{"compound": "(0001)-oriented V₃Se₄ surface", "space_group": "#176", "system": "6.6 Å thick", "method": "PET-OMat-S (machine-learned potential)", "surface energy γ [J/m2]": 0.67}
{"compound": "Ba8Au2P", "space_group": "C2/m", "system": "(100) surface, 19.9 Å film", "method": "PET-OMAD-S (machine-learned potential)", "surface energy γ [J/m2]": 0.11}
{"compound": "Nb3W2Mo2", "space_group": "R-3m", "system": "(10-11) surface, 3.8 Å film", "method": "GGA-PBEsol", "surface energy γ [J/m2]": 3.46}
{"compound": "(110)-oriented K₃NbO₂S₂ surface", "space_group": "#42", "system": "6.9 Å thick", "method": "MACE-MPA-0 (machine-learned potential)", "surface energy γ [J/m2]": 0.26}
{"compound": "(100)-oriented SrCo₂GeN surface", "space_group": "#63", "system": "7.8 Å thick", "method": "r²SCAN", "surface energy γ [J/m2]": 1.53}
{"compound": "(101̄0)-oriented ScZrIn surface", "space_group": "#194", "system": "4.3 Å thick", "method": "vdW-DF2", "remark": "doubtful: it includes the strain energy of another functional's geometry", "surface energy γ [J/m2]": 1.09}
{"compound": "(001)-oriented BaCuGa₂ surface", "space_group": "#63", "system": "3.5 Å thick", "method": "r2SCAN+D3(BJ)-ATM", "surface energy γ [J/m2]": 1.10}
{"compound": "(101̄0)-oriented ZrPo surface", "space_group": "#194", "system": "9.8 Å thick", "method": "r²SCAN", "surface energy γ [J/m2]": 0.55}
{"compound": "(100)-oriented PdCuIn₄ surface", "space_group": "#97", "system": "6.6 Å thick", "method": "GGA-PBEsol", "surface energy γ [J/m2]": 0.86}
{"compound": "(010)-oriented CaZnAs surface", "space_group": "#12", "system": "6.3 Å thick", "method": "HSE12s", "remark": "doubtful: it includes the strain energy of another functional's geometry", "surface energy γ [J/m2]": 0.66}
{"compound": "(100)-oriented La₂Ir₂Pt₂P₃ surface", "space_group": "#119", "system": "6.1 Å thick", "method": "SOGGA", "remark": "doubtful: it includes the strain energy of another functional's geometry", "surface energy γ [J/m2]": 1.79}
{"compound": "(010)-oriented Ga₂NP surface", "space_group": "#8", "system": "5.3 Å thick", "method": "LDA", "remark": "doubtful: it includes the strain energy of another functional's geometry", "surface energy γ [J/m2]": 1.11}